Calculated properties

Rh2ZnMgN2 in P4/mmm was studied in DFT-HSE06, where its ΔEf equals -0.01 eV per atom. Within rMS-RPBEl, delta-yttrium dihydride is found to have a ΔEf of -0.68 eV per atom. When it is measured, the formation enthalpy is -225 kJ/mol. Na3Rb2CsSb2 in R-3m was studied in MACE-MPA-0 (machine-learned potential), where its ΔEf equals -0.37 eV per atom. Within DFT-PBEsol, ZnMg3Si4As8 in P1 is found to have a ΔEf of -0.25 eV per atom. Within DFT-HSE06, Zn8Pt2NbTa in C2/m is found to have a ΔEf of -0.14 eV per atom. GeSiS2Se2 in C2 was studied in PET-OMat-S (machine-learned potential), where its ΔEf equals -0.41 eV per atom. lanthanum lutetium oxide (LaLuO3) in P63/mmc was studied in DFT-HSE06, where its ΔEf equals -3.59 eV per atom. In3AsS3 in Cm was studied in MS-PBEl (remark: doubtful: it includes the strain energy of another functional's geometry), where its ΔEf equals -0.42 eV per atom. Within DFT-r2SCAN, CdBa3N2O in P4/mmm is found to have a ΔEf of -1.09 eV per atom. Pt3Sc2Mg2 in R-3m was studied in DFT (LDA) (remark: doubtful: it includes the strain energy of another functional's geometry), where its ΔEf equals -0.98 eV per atom. Cd2SrO3 in P-3m1 was studied in optPBE-vdW, where its ΔEf equals -1.79 eV per atom. TaN2F4 in P-1 was studied in rVV10 (remark: doubtful: the cell's symmetry or starting geometry may have kept it from a lower structure), where its ΔEf equals -2.10 eV per atom. Al4ScAs5 in I-4 was studied in SevenNet-l3i5 (machine-learned potential), where its ΔEf equals -0.55 eV per atom. Within optB86b-vdW, HfLi2Rb2Se4 in C222 (remark: doubtful: it includes the strain energy of another functional's geometry) is found to have a ΔEf of -1.34 eV per atom. Ni2CoMnTe8 in C2/m was studied in DFT-r2SCAN (remark: not the ground state; doubtful: it includes the strain energy of another functional's geometry), where its ΔEf equals -0.24 eV per atom. Pt3CoSi8 in Pm-3m was studied in DFT-HSE06, where its ΔEf equals -0.48 eV per atom. BiZn4Ba2P3 in C222 was studied in MACE-MPA-0 (machine-learned potential) (remark: doubtful: it relaxed to a cell whose proportions differ from the given one's by over 8%), where its ΔEf equals -0.39 eV per atom. V3NbTa2AsP5 in Cm was studied in DFT-HSE06 (remark: doubtful: it includes the strain energy of another functional's geometry), where its ΔEf equals -0.96 eV per atom. Within N12, Rb2AuBr3Cl in Amm2 is found to have a ΔEf of -1.08 eV per atom. Within PET-MAD-S 1.6 (machine-learned potential), SnMg7 in Fm-3m is found to have a ΔEf of -0.05 eV per atom. Zn3Be2S4Se in I-4m2 was studied in DFT-PBEsol, where its ΔEf equals -0.86 eV per atom. Within r²SCAN+rVV10, ZnAg2SiS2Se2 in Fmm2 (remark: doubtful: it includes the strain energy of another functional's geometry) is found to have a ΔEf of -0.50 eV per atom. BaNb2F6 in P-31m was studied in optPBE-vdW, where its ΔEf equals -2.97 eV per atom. BiTl3Se3 in R3m was studied in PET-OMAD-S (machine-learned potential), where its ΔEf equals -0.31 eV per atom.